First-principles data

* Cr-Ir compound Cr<sub>8</sub>Ir (I4/mmm), -3% uniaxial strain along [001]: PBEsol density of states within about 0.2 eV of the Fermi energy 1.032 states/eV per atom, E<sub>strain</sub> 14.70 meV/atom, uniaxial normal stress (compression negative) -13.72 GPa
* rhombohedral InGaAl5N7 (R3m): HSE06 B<sub>0</sub> 197 GPa